| compound | space group | functional | remark | result |
|---|---|---|---|---|
| YSi2 | C2/m | r2SCAN | - | formation energy -0.59 eV/atom |
| Na3Ho3HfS8 | R-3m | r2SCAN | - | formation energy -2.08 eV/atom |
| Rb3Bi3UTe8 | R-3m | r²SCAN+rVV10 | - | largest spin moment within a sphere 2.17 μB |
| Hg2Cd | I4/mmm | r2SCAN | - | states at the Fermi level 0.28 per eV per atom |
| Zr2AsP | R3m | r2SCAN | - | electrons per atom (filled shells, P 3p) 3.7; band centre from the Fermi level (filled shells, P 3p) -4.21 eV |
| Ba2NdCu2NbO8 | P4/mmm | r2SCAN | - | mean spins with what they induce (Cu) 0.64 μB |
| BaSrMgP2 | Cmc21 | r²SCAN+rVV10 | - | gap slope with pressure -23.8 meV/GPa; calculated gap slope with log volume 0.97 eV; calculated least direct gap slope with log volume 0.35 eV; hydrostatic bulk modulus 40.7 GPa |
| CsSrNdBr6 | P-31c | r²SCAN+rVV10 | 4f levels left out | energy above hull 69 meV/atom; density 3.67 g/cm³ |
| ordered Rb0.25K0.75Cl | Pm-3m | r²SCAN+rVV10 | - | distance to the next valence band 0.00 eV |
| CuTaF6 | C2/m | r²SCAN+rVV10 | - | electron density of states mass 8.8 m_e; effective density of conduction states at 300 K 6.5e+20 per cm³; distance to the next conduction band 0.04 eV; hole mass 5.1 m_e; hole density of states mass 7.5 m_e; effective density of valence states at 300 K 5.1e+20 per cm³ |
| SrMo3(BO3)4 | P1 | r²SCAN+U | - | electron mass (at 3° from [110]) 20 m_e |
| Y3Ga3Al | C2/m | r2SCAN | - | states at the Fermi level 0.39 per eV per atom |
| Rb2WClF6 | P1 | r²SCAN+U | - | distance to the next valence band of its spin 0.26 eV; distance to the valence top of the other spin 0.26 eV |
| IrIn4S | Imma | r2SCAN | - | plasma frequency 3.35 eV; rms Fermi velocity 5.85 ×10⁵ m/s; resistivity times mean free path 27.1 ×10⁻¹⁶ Ω m²; lowest plasma frequency 3.31 eV; highest plasma frequency 3.41 eV; resistivity times mean free path along best axis 25.6 ×10⁻¹⁶ Ω m² |
| Fr3AuS2 | R-3c | r²SCAN+rVV10 | - | electron density of states mass 0.45 m_e; effective density of conduction states at 300 K 7.5e+18 per cm³; distance to the next conduction band 1.04 eV; hole mass 2.1 m_e; hole density of states mass 3.0 m_e; effective density of valence states at 300 K 1.3e+20 per cm³ |
| KIn2UBr8 | P2/m | HSE06 | - | calculated band gap 0.34 eV |